First-principles data

Crystal & Space group & Case & Functional & Remark & Result \\
\hline
Heusler TiCo2Al & Fm-3m & Zr substituting for Ti, 1 in 8 & GGA-PBEsol & - & lattice constant a 5.793 Å; mean distance from the doped site to its 8 nearest neighbours 2.565 Å; change in volume per atom 1.631 % \\
tetragonal Ta$_{5}$Te$_{2}$ & I4/mmm, No. 139 & two-dimensional crystal, 1-layer-thick film & rVV10 & - & density of states within about 0.2 eV of the Fermi level 0.692 states/eV per atom \\
monoclinic Sc$_{2}$CrC$_{2}$ (001) & C2/m, No. 12 & film 22.0 angstroms in thickness & HSE03 & - & work function 3.20 eV \\
Mg3ZrCu4 & R-3m & (10-10) surface, 5.1 Å film & LDA & doubtful: the cells may differ in a second way, such as a distortion that only some of them made, so their differences needn't come from the stated change & density of states within about 0.2 eV of the Fermi level 0.648 states/eV per atom \\
Hf4TiSSe9 & Cm & - & HSE06+D3 & - & calculated band gap 0.89 eV \\
Rh$_{3}$Ga & - & (111) surface slab, ~13 Å thick & r²SCAN & - & calculated band gap 0.00 eV \\
cubic LuAlF$_{6}$ & Fm$\bar{3}$m, No. 225 & - & SevenNet-0 (machine-learned potential) & - & shear modulus (Hill average) 47.42 GPa; Young's modulus (Hill average) 122.7 GPa; elastic constant C11 244.4 GPa; elastic constant C12 26.74 GPa; elastic constant C44 25.10 GPa; Poisson's ratio (Hill average) 0.294 \\
BiSbS2I2 & Pmn21 & - & rev-vdW-DF2 & - & mean electron effective mass 0.33 m_e \\
D022 TaPd3 & I4/mmm & Sn substituting for Pd (site 2 of 2), 1 in 27 & LDA & - & density of states within about 0.4 eV of the Fermi level 0.492 states/eV per atom \\
Ga3PAsSb & P3m1 & neutral P-on-Ga antisite (next to 3 As and 1 P), 36-atom cell & r²SCAN & doubtful & net spin moment of the cell 0.125 μB; largest spin moment on one atom 0.019 μB \\
Ca3GaO & Pm-3m & Si substituting for Ga, 1 in 7 & HSE06 & - & density of states within about 0.4 eV of the Fermi level 0.387 states/eV per atom \\
IrCo5Ni & I4mm & In substituting for Ir, 1 in 5 & r²SCAN & doubtful & net spin moment of the cell 52.48 μB \\
Fr3MnO4 & Imm2 & - & N12 & - & largest spin moment on one atom 1.508 μB \\
BaPdIn & P-62m & - & optB88-vdW & doubtful: it includes the strain energy of another functional's geometry & formation energy -0.70 eV/atom \\
Cd4Zn3S4Se3 & R3m & P substituting for S (site 3 of 4), 1 in 12 & r²SCAN & - & lattice constant a 4.071 Å; lattice constant c 70.90 Å; mean distance from the doped site to its 4 nearest neighbours 2.446 Å; change in volume per atom 0.118 % \\
tetragonal Sc$_{2}$NiAg (110) & P4/mmm, No. 123 & film 4.5 angstroms in thickness & BEEF-vdW & doubtful: it includes the strain energy of another functional's geometry & surface energy 1.15 J/m2 \\
monoclinic In$_{5}$AlN$_{3}$As$_{3}$ & Cm, No. 8 & Se substitutional on As ($\mathrm{Se_{As}}$) (site 2 of 3), substitution level 1/9 & GGA-PBEsol & - & density of states within about 0.4 eV of the Fermi level 0.102 states/eV per atom \\
monoclinic FeCo$_{5}$Ga$_{6}$ & C2/m, No. 12 & Cd substitutional on Ga ($\mathrm{Cd_{Ga}}$) (next to 6 Co and 2 Fe), substitution level 1/12 & HSE06 & - & density of states within about 0.4 eV of the Fermi level 0.192 states/eV per atom \\
tetragonal FePtCu$_{2}$ (110) & P4mm, No. 99 & film 9.5 angstroms in thickness & r²SCAN & - & work function 4.82 eV \\
hexagonal YAuO$_{2}$ & P6$_{3}$/mmc, No. 194 & neutral Y vacancy defect ($\mathrm{Vac_{Y}}$), calculated in a cell of 32 atoms & r²SCAN & - & net spin moment of the cell 3 μB; largest spin moment on one atom 0.261 μB \\
Hf4Cr3C2N5 & R3m & - & PET-OMat-S (machine-learned potential) & - & formation energy -1.02 eV/atom \\
RhPt$_{2}$Al$_{3}$ & - & (110) surface slab, roughly 8 Å in thickness, outermost Al sites occupied by Cu & HSE06 & - & density of states within about 0.2 eV of the Fermi level 0.267 states/eV per atom \\
orthorhombic Sc$_{2}$ZrO & Cmmm, No. 65 & neutral O vacancy defect ($\mathrm{Vac_{O}}$), 36-atom supercell, referenced to the pure elements & GGA-PBEsol & - & formation energy 6.16 eV \\
orthorhombic triiron boride (Fe$_{3}$B) & Pnma, No. 62 & (010) surface plane, film 13.0 angstroms in thickness & GGA-PBEsol & - & work function 4.02 eV \\